DFT results

| Crystal | Symmetry | Case | Functional | Remark | Result |
|---|---|---|---|---|---|
| ordered ZrS₁.₅Se₀.₅ | - | free-standing 2D crystal | DFT (PBEsol) | - | hole effective mass m_h* harmonically averaged over directions 0.208 m_0 |
| Cd₄Mg₂Se₃Te₃ | P3m1, No. 156 | - | optB88-vdW | - | hole effective mass m_h* harmonically averaged over directions 0.265 m_0 |
| pyrochlore Bi2Sn2O7 | Fd-3m | - | DFT (PBEsol) | - | hole effective mass m_h* harmonically averaged over directions 3.268 m_0 |
| HAlO2 | Pa-3 | +1.6% uniaxial strain along [001] | r2SCAN meta-GGA | - | hole effective mass m_h* harmonically averaged over directions 1.130 m_0; ΔE vs. the undeformed cell 2.194 meV/atom; uniaxial stress (tension positive) 6.420 GPa |
| Bi₄GeSnTe₈ | - | free-standing 2D crystal, uniaxial ΔL/L_0 = +0.75% along the in-plane direction orthogonal to a shortest lattice vector | DFT (PBE) | - | hole effective mass m_h* harmonically averaged over directions 0.672 m_0; ΔE vs. the undeformed cell 0.257 meV/atom; in-plane uniaxial stress (+ tensile, − compressive) 0.514 N/m |
| Rh2O3(II)-type indium(III) oxide | - | biaxially strained by -1.5% in the (100) plane | DFT (PBE) | doubtful | hole effective mass m_h* harmonically averaged over directions 1.964 m_0 |
| CdHgS₄Zn₂ | P3m1, No. 156 | - | optB88-vdW+U | - | hole effective mass m_h* harmonically averaged over directions 0.317 m_0 |
| PtS₄Zr | P2/m, No. 10 | -4.5% [010] uniaxial strain, lateral dimensions fixed | DFT (PBEsol) | doubtful | hole effective mass m_h* harmonically averaged over directions 0.507 m_0 |
| BiO₂TeY | I4mm, No. 107 | - | AM05 | - | hole effective mass m_h* harmonically averaged over directions 0.374 m_0 |
| Ga₆In₂Se₇Te | P3m1, No. 156 | - | r2SCAN+rVV10 | - | hole effective mass m_h* harmonically averaged over directions 0.223 m_0 |
| SnGeC2 | Cm | -0.5% biaxial strain in the (001) plane | r2SCAN meta-GGA | - | hole effective mass m_h* harmonically averaged over directions 0.371 m_0; ΔE vs. the undeformed cell 0.978 meV/atom; average in-plane normal stress (+ tensile, − compressive) -2.110 GPa |
| zinc-blende boron nitride | - | - | GFN1-xTB (tight binding) | - | hole effective mass m_h* harmonically averaged over directions 0.743 m_0 |